{"compound": "Mg2SnO4", "space_group": "C2/m", "system": "+0.75% uniaxial strain along [100]", "method": "PBEsol", "volume per atom [Å³/atom]": 11}
{"compound": "Rh5Cu2", "space_group": "Immm", "method": "PBEsol", "volume per atom [Å³/atom]": 13}
{"compound": "Y2NP", "space_group": "P4/nmm", "system": "at 2 GPa", "method": "PET-MAD-S 1.6 (machine-learned potential)", "volume per atom [Å³/atom]": 20}
{"compound": "Te2O2SeS", "space_group": "Pm", "system": "-1% biaxial strain in the (001) plane", "method": "rev-vdW-DF2", "remark": "doubtful: it relaxed to a cell whose proportions differ from the given one's by over 8%", "volume per atom [Å³/atom]": 19}